Calculated properties

## InAlP2 in P-4m2, Ti on In's site
r2SCAN with HSE06 band edges results
remark: such peaks were too low in GaN; this method missed its lab check on levels
free-to-bound emission peak (radiative electron capture, initial q = +1): 1.12 eV

## a-In–Ga–Zn–O with cation ratio In:Ga:Zn = 3:1:2, O atom (bonded to 3 In and 1 Zn; 2.60 Å from the defect) at interstitial H (charge -1; as a hydroxyl; nearest metals Zn at 2.6 Å, In at 2.8 Å, Ga at 2.8 Å, In at 2.8 Å and Zn at 2.9 Å)
r2SCAN results
remark: such values missed their lab check; a learned potential made the glass; it may ionize in a larger cell; metals trap two of the electrons, and in HSE06 such forms are almost never as stable as charge +1
¹⁷O quadrupolar coupling constant C_Q: -1.96 MHz
quadrupolar asymmetry parameter η_Q: 0.88

## Si(OSiH3)(SiH3)2-H + H2O (aq, NH3-assisted), Si-H bond cleavage (native oxide of Si cluster), plus 3 explicit H2O, etchant conc. 1 M, proceeding associatively
r2SCAN-D4/SMD//B3LYP-D4 results
remark: this method missed its lab check
largest free energy barrier at 25 °C measured from the reactants or any preceding minimum: 47.5 kJ mol⁻¹
per-bond log10 TST rate (rate in s⁻¹) for 1 M etchant at T = 25 °C: 4.5

## titanium trialuminide in I4/mmm, beryllium dopant on an aluminum site, lowest-energy inequivalent site, rich limits bounded by the elemental phases or spontaneous vacancy formation, competing compounds not considered
PBEsol on r2SCAN geometries results
remark: not checked against measurements
Be impurity formation energy in the Ti-rich limit, referenced to bulk Be: 0.41 eV
Be impurity formation energy in the Al-rich limit, referenced to bulk Be: 0.95 eV

## gas-phase ligand-exchange reaction Ga(C2H5)2(CH3) + Al(CH3)3 → Ga(C2H5)(CH3)2 + Al(C2H5)(CH3)2
collision-limit rate theory on CCSD(T)//ωB97X-D3(BJ) results
remark: not checked against measurements; no saddle was found, and the real rate may be far lower
upper-bound log₁₀[k_∞(100 °C)/(cm³ molec⁻¹ s⁻¹)]: -9.7
upper-bound log₁₀[k_∞(200 °C)/(cm³ molec⁻¹ s⁻¹)]: -9.6
upper-bound log₁₀[k_∞(300 °C)/(cm³ molec⁻¹ s⁻¹)]: -9.5
upper-bound log₁₀[k_∞(400 °C)/(cm³ molec⁻¹ s⁻¹)]: -9.5

## the aqueous cleavage of the Si-Ge bond of Si(OH)3-Ge(GeH3)3 (a cluster model of SiGe) by water, 3 further explicit waters, in pure water, associative path
B3LYP-D4/C-PCM results
remark: this method missed its lab check; ωB97M-V's barriers for Ge and SiGe are far above those from measured etch rates
free energy rise between the two structures that determine the ωB97M-V barrier (25 °C): 68.6 kJ mol⁻¹

## a-In–Ga–Zn–O with cation ratio In:Ga:Zn = 1:4:1, Ga atom (neighbours O at 1.81, 1.84, 1.88 and 1.98 Å; nearest metal Zn at 2.82 Å; 2.61 Å from the defect) at interstitial H (charge +1; as a hydroxyl; nearest metals Ga at 2.5 Å, Ga at 2.6 Å, Ga at 2.6 Å, Ga at 3.1 Å and Ga at 3.2 Å)
HSE06 on r2SCAN geometries results
remark: such values missed their lab check; a learned potential made the glass; the sign means little, as η is near 1
⁷¹Ga QCC (C_Q): -26.3 MHz
quadrupolar asymmetry parameter η_Q: 0.94

## cassiterite (tin dioxide), ruthenium dopant on a tin site, charge 0, spin 1, about D2h symmetry, nucleus: Sn with 6 O at 2.05 to 2.10 Å, 3.7 Å from the atom with the most spin, mean of 4 alike
r2SCAN on HSE06 geometries results
∫(ρ↑ − ρ↓) dV over the atom's Voronoi cell: 0.003 electrons

## AlH2(N(CH3)2) adsorbed on Al-terminated D023-ZrAl3(110)
RPBE//rev-vdW-DF2 results
remark: the same calculation in rev-vdW-DF2 missed its lab check on binding energies
harmonic Gibbs free energy of adsorption at 10 Pa and 200 °C: -0.27 eV
harmonic Gibbs free energy of adsorption at 10 Pa and 300 °C: 0.01 eV
harmonic Gibbs free energy of adsorption at 10 Pa and 400 °C: 0.29 eV

## Y at the Σ7 (321)/[-111] symmetric tilt GB in bcc Mo, solute on the Mo site 2.3 Å away from the interface plane, boundary area of 0.93 nm² per solute atom
r2SCAN results
remark: this method missed its lab check
E_seg relative to a substitutional site in bulk Mo (negative if bound): -1.07 eV

## 4H-silicon carbide in P6_3mc, fluorine dopant on a carbon site next to a silicon-on-carbon antisite, 4H polytype, charge 0, spin 1/2, on the quasi-cubic site of C and the quasi-cubic site of C, about C1 symmetry, nucleus: Si with 3 C at 1.86 to 1.88 Å, with the most spin
r2SCAN on HSE06 geometries results
remark: the isotropic part lacks core polarization
isotropic part of the ²⁹Si hyperfine tensor: -460 MHz
silicon-29 dipolar hyperfine coupling constant (A∥ − A_iso)/2: -55.6 MHz

## gaseous Sb(OMe)3, name: trimethoxoantimony
G0W0@ωB97X-D3(BJ)//ωB97X-D3(BJ) results
remark: not checked against measurements
binding energy of occupied level 14 counted down from the HOMO, degenerate levels counted once: 18.3 eV
binding energy of occupied level 15 counted down from the HOMO, degenerate levels counted once: 22.0 eV
binding energy of occupied level 16 counted down from the HOMO, degenerate levels counted once: 22.5 eV
binding energy of occupied level 17 counted down from the HOMO, degenerate levels counted once: 30.2 eV
binding energy of occupied level 18 counted down from the HOMO, degenerate levels counted once: 30.9 eV

## aqueous cleavage of the Si-O bond of Si(CH3)2-O in the ring Si(CH3)2O(SiH2O)3 (a cluster model of a low-k organosilicate) by HF2⁻, plus 3 explicit H2O, etchant conc. 1 M, proceeding associatively
PBE0-D3(BJ)/SMD//B3LYP-D4 results
remark: this method missed its lab check; in ωB97M-V/SMD it lies below a neighboring minimum, so is no barrier from that side
Gibbs energy of the Si–O cleavage/H-transfer transition state TS2 at 25 °C relative to the reactants at infinite separation: 76.0 kJ mol⁻¹

## HZO in Pc, carbon dopant on an oxygen site next to a nitrogen dopant on an oxygen site, polar orthorhombic phase, Hf and Zr in alternate (001) planes, charge 0, spin 1/2, on the O site with 2 Hf and 2 Zr at a mean 2.19 Å and the O site with 2 Hf and 2 Zr at a mean 2.19 Å, about C1 symmetry, nucleus: Hf with 6 O at 2.02 to 2.22 Å and 1 N at 2.41 Å, 3.63 Å from the atom with the most spin
DD-PBE0 on HSE06 geometries results
∫(ρ↑ − ρ↓) dV over the atom's Voronoi cell: 0.024 electrons

## gallium antimonide-I, palladium interstitial, under the most favourable growth conditions for the dopant, Δμ_Pd = -0.97 eV relative to the elemental phase
r2SCAN+rVV10 with HSE06 band edges results
remark: an unsure finite-size correction; a lower state may be missing; not checked against measurements
defect formation energy ΔH_D,q (q = +2, E_F = E_V): 1.83 eV
defect formation energy ΔH_D,q (q = 0, E_F = E_V): 1.56 eV
defect formation energy at mid-gap: 1.56 eV

## Pt(CH3C(O)CHC(CH2)O)(acac) adsorbed on Pt(111), acac: acetylacetonate
rev-vdW-DF2 results
remark: this method missed its lab check
formation energy relative to Pt(s), CH4(g), H2O(g) and H2(g): 9.89 eV

## an adatom of Co on free-standing monolayer 1T-HfS2
HSE06 results
remark: the spin is unsure; a carrier spreads over the cell; such sites, shapes and spins missed their lab check
M_tot (spin only, q = 0): 3 Bohr magnetons

## rutile titanium dioxide, zinc dopant on a titanium site, charge -1, spin 1/2, about Cs symmetry, nucleus: Zn with 6 O at 2.05 to 2.11 Å, part of the defect, 2.11 Å from the atom with the most spin
PBEsol on HSE06 geometries results
remark: this charge is never the stable one; the isotropic part lacks core polarization
isotropic hyperfine coupling constant of ⁶⁷Zn: -10.3 MHz
axial hyperfine parameter b(⁶⁷Zn) (where A∥ = a + 2b): -0.57 MHz

## indium in I4/mmm, bct structure, (011) plane sheared toward [11-1], with the other stresses relaxed
RPBE results
remark: in r2SCAN the structure is unstable, or nearly so, even before it's strained; so low a stress is rough, and there may be a later peak
true shear stress at a shear strain of 1.4%: 0.02 GPa
true shear stress at a shear strain of 3.5%: 0.03 GPa
true shear stress at a shear strain of 7%: 0.11 GPa
true shear stress at a shear strain of 10.5%: 0.24 GPa
true shear stress at a shear strain of 14%: 0.36 GPa
true shear stress at a shear strain of 17.5%: 0.44 GPa

## c-indium oxide, magnesium dopant on an indium site next to a molybdenum dopant on an indium site, charge +1, spin 1/2, on the In site with 6 O at a mean 2.18 Å and the In site with 6 O at a mean 2.19 Å, about C1 symmetry, nucleus: O with 1 Mo at 1.97 Å and 3 In at 2.27 to 2.36 Å, 1.97 Å from the atom with the most spin
DD-PBE0 on HSE06 geometries results
isotropic hyperfine parameter a for ¹⁷O: -3.06 MHz
anisotropic ¹⁷O hyperfine coupling constant b (A∥ = a + 2b): -6.68 MHz
nuclear quadrupole coupling constant of ¹⁷O: 2.30 MHz
∫(ρ↑ − ρ↓) dV over the atom's Voronoi cell: 0.043 electrons

## isolated system of one neutral rhenium atom and one neutral thallium atom, lowest-energy electronic solution found, head-on encounter, energy as E_CM
scalar-relativistic MP2 results
remark: not checked against measurements; lacks spin-orbit coupling, which matters here; less sure, as one determinant describes the pair poorly
closest-approach distance at 1 eV: 2.308 angstrom
closest-approach distance at 3 eV: 2.120 angstrom

## fluorinated wurtzite ZnO(10-10), with 11.9 F per nm², Zr atom (in Cl3Zr; bonded to 3 Cl, and to 2 F and O of the surface) of reacted ZrCl4 (split into Cl3F2Zr (with F2 from the slab, on O and Zn) and Cl (on Zn)), coverage 0.75 per nm²
r2SCAN ΔSCF on r2SCAN+rVV10 geometries results
remark: not checked against measurements; the surface is metastable, as it has a lower form; other products may be lower; less sure for a transition metal in a compound
ΔBE_initial(Zr 3d5/2) vs. Zr bonded to 4 Cl in ZrCl4(g): 1.11 eV

## amorphous oxide of In and Zn in the atomic ratio 2:1, O atom (bonded to 3 In and 1 Zn; 3.66 Å from the defect) at interstitial H (charge +1; as a hydroxyl; nearest metals In at 2.6 Å, In at 2.7 Å, In at 2.7 Å, Zn at 2.8 Å and In at 2.9 Å)
HSE06 on r2SCAN geometries results
remark: such values missed their lab check; a learned potential made the glass; includes a lasting rearrangement of the glass
¹⁷O quadrupolar coupling constant C_Q: 2.37 MHz

## amorphous oxide of Ga and Zn in the atomic ratio 1:1, Zn atom (neighbours O at 1.95, 1.95 and 2.04 Å; H at 1.58 Å; nearest metal Ga at 2.71 Å; 1.58 Å from the defect) at an O vacancy holding one H (charge 0; as H on metal; the missing O was bonded to 1 Ga and 3 Zn; nearest metals Zn at 1.8 Å, Ga at 1.9 Å, Zn at 1.9 Å, Zn at 2.0 Å and Zn at 3.7 Å)
HSE06 on r2SCAN geometries results
remark: not checked against measurements; a learned potential made the glass; it may ionize in a larger cell; the isotropic part lacks core polarization; this form is never the stable one in HSE06
isotropic value of the ⁶⁷Zn hyperfine A tensor: 51.5 MHz
zinc-67 principal hyperfine parameter A of smallest magnitude: 48.4 MHz
principal ⁶⁷Zn HFCC (middle in magnitude): 49.5 MHz
zinc-67 principal hyperfine parameter A of largest magnitude: 56.5 MHz

## Na on Zr's site in amorphous Ni50Zr50, mean over sites
PBEsol on r2SCAN geometries results
remark: the same calculation in r2SCAN missed its lab check; a learned potential made the glass; only 1 site gave a value; sites were chosen for an easy hop of the host's atom
ΔQ relative to Zr self-diffusion (ΔE_m − E_b, vacancy mechanism, E_b > 0 for attraction): -0.21 eV

## the gas-phase abstraction Rh(EtCp)(CO)2 + F → Rh(cyclo[C(CHCH3)CHCHCHCH])(CO)2 + HF
ωB97X-D3(BJ) results
change in entropy from reactants to products at 298 K and 1 bar: 25.2 J/(mol K)
ZPE correction to ΔH_rxn: -13.5 kJ mol⁻¹

## amorphous oxide of In and Ga in the atomic ratio 2:1, In atom (bonded to 6 O; 3.89 Å from the defect) at an O vacancy with one H 4.3 Å away (charge -1; as H on metal; the missing O was bonded to 2 In and 1 Ga; the metals nearest to the vacant site are In at 1.8 Å, In at 2.0 Å, In at 2.2 Å, In at 2.3 Å and In at 3.8 Å)
r2SCAN results
remark: not checked against measurements; a learned potential made the glass; it may ionize in a larger cell; metals trap two of the electrons, and in HSE06 such forms are almost never as stable as charge +1; without the cell's charged background, about 0.2 eV higher per unit of positive charge; with the core hole its sign may differ
initial-state contribution to the In 1s binding energy shift from the average over In atoms in the defect-free film: 0.04 eV
initial-state ΔBE(In 1s) vs. the same atom without the defect: 0.10 eV

## H interstitial near the polar-face interfaces of SiO2 on 4H-SiC, model 3, 5.0 Å into the amorphous SiO2 from interface 1, the Si face, (0001), of 4H-SiC against SiO2, bonded to 1 O at charge +1, bonded to 1 Si at charge -1
HSE06 results
remark: one site in one model; a metastable level; this method missed its lab check
Fermi level above the amorphous SiO2 VBM at which charge states 0 and -1 have equal formation energy: 4.15 eV
E_CBM(a-SiO2) − ε(0/-1): 3.32 eV

## diniobium nitride in P-31m, cadmium diffusing by the vacancy mechanism, substitutional on the Nb site, paired with V_Nb
PBEsol on r2SCAN geometries results
remark: not checked against measurements; activation energies built on it missed their lab check
E_m in the (001) plane: 3.44 eV
upper bound on the migration barrier for three-dimensional diffusion: 3.81 eV
energy of the highest solute–vacancy exchange transition state above the lowest-energy solute–vacancy pair: 0.92 eV

## gas-phase formation of Al(CH3)2Br and H2 from AlH(CH3)2 and HBr by protonolysis
collision theory for hard spheres 5 Å across results
remark: not checked against measurements; no saddle was found, and the real rate may be far lower
upper-bound log₁₀[k_∞(100 °C)/(cm³ molec⁻¹ s⁻¹)]: -9.4
upper-bound log₁₀[k_∞(200 °C)/(cm³ molec⁻¹ s⁻¹)]: -9.4
upper-bound log₁₀[k_∞(300 °C)/(cm³ molec⁻¹ s⁻¹)]: -9.3
upper-bound log₁₀[k_∞(400 °C)/(cm³ molec⁻¹ s⁻¹)]: -9.3

## interstitial hydrogen in amorphous indium tin oxide (In:Sn = 5:1), S3 (155-atom structural model)
DD-PBE0 results
remark: a learned potential made the glass; not checked against measurements
E_CBM − ε(+1/-1) for the lowest-energy site at each q (hydride only at q = -1): -1.11 eV
E_c − E(+1/-1), lowest-energy site for each charge state: -0.58 eV

## gas-phase dissociation Ni(OH)(iPr-amd) → Ni(iPr-amd) + OH, iPr-amd: N,N'-diisopropylacetamidinato
ωB97M-V//ωB97X-D3(BJ) results
remark: not checked against measurements
bond strength (BDE, 0 K): 3.87 eV